DFT results

Ge2LaPt3 [C2/m] by r2SCAN -> minimum platinum–germanium bond distance d_min 2.42 Å, minimum lanthanum–germanium bond distance d_min 3.15 Å, minimum lanthanum–platinum bond distance d_min 3.18 Å
Zr8O3N2 [C2/m] by r2SCAN -> interband ε2 averaged over 800–2500 nm 30
MnO2Zn [Pna2_1] by r2SCAN -> antiferromagnetic transition temperature 285 K, MFA critical temperature Tc 462 K, ΘCW -461 K, total magnon bandwidth W_mag 49 meV, speed of the fastest magnons 16 km s⁻¹, slowest spin-wave velocity vsw 11 km s⁻¹
SrGeS2 [Pm] by r2SCAN -> energy separation ΔE to the next valence band 1.79 eV
β-chromium(II) diphosphate by r2SCAN+U -> 46 component of the elastic stiffness tensor in Voigt notation 40.3 GPa
IrV8 [I4/mmm] by r2SCAN -> ρ 8.36 g cm⁻³
Ag8CuZn2 [C2/m] by r2SCAN -> bare Drude plasma energy 8.40 eV, minimum unscreened plasma energy over polarizations 8.14 eV, −Re(ε)/Im(ε) at a wavelength of 633 nm 7.2, solar energy absorption of an opaque layer 12 %, luminous transmittance T_lum for a 10 nm thin film 53 %, width of the photon-energy range with hyperbolic dispersion 0.00 eV
Sc4Bi2AsTe [P2/m] by r2SCAN+rVV10 -> optical reflectivity R at 450 nm 45 %, optical reflectivity R at 550 nm 41 %, optical reflectivity R at 633 nm 38 %, optical reflectivity R at 650 nm 38 %